DFT results

Task: estimate the HSE06 result for Hf on Al's site next to a vacancy of Al in alpha-Al2O3 (R-3c) (charge -3, spin 1/2, about C1 symmetry, nucleus: O with 3 Al at 1.81 to 1.93 Å and 1 Hf at 2.15 Å, 2.15 Å from the atom with the most spin).
Answer: isotropic ¹⁷O hyperfine coupling a 2.91 MHz, axial ¹⁷O hyperfine coupling b (A∥ = a + 2b) -4.00 MHz, quadrupole coupling eQVzz/h of ¹⁷O 1.97 MHz, field-gradient asymmetry η 0.45, net spin on the atom (in its Voronoi cell) 0.056 electrons and net p spin on the atom (in its PAW sphere) 0.006 electrons